| Compound | Space group | System | Theory | Remark | Result |
|---|---|---|---|---|---|
| Nb$_2$MoVSe$_8$ | Pm | - | revTPSS | doubtful | computed band gap 0.00 eV |
| ordered Cd$_{0.5}$Zn$_{0.5}$O | P-4m2 | - | LDA | - | ΔE$_f$ -1.42 eV atom⁻¹ |
| Ag$_2$CuSn | Pmn2$_1$ | - | PBE | - | N(E) within ~0.2 eV of E$_F$ 0.273 states/eV per atom |
| ordered MnGa$_{0.75}$Al$_{0.25}$ | Pmmm | - | RPBE | - | volume 13.9 A^3/atom |
| MnFePt | Fmm2 | - | PBE | - | crystal density 12.98 g cm⁻³; nearest-neighbor distance averaged over all atoms 2.559 Å; lattice constant a 3.791 Å; b 3.830 Å; c 10.78 Å; mean bond length between the Pt site and its 12 nearest neighbours 2.680 Å |
| Be | P6$_3$/mmc | - | r²SCAN+rVV10 | without LO-TO splitting | highest Γ-point phonon frequency 717 cm^-1 |
| CoAgCu2 | R3m | - | PBEsol | - | total magnetic moment per atom 0.41 μB/atom |
| hexagonal Laves phase TiFe$_2$ | - | +3.6% uniaxial strain along [0001] | PBE | doubtful | total magnetic moment per atom 0.87 μB/atom |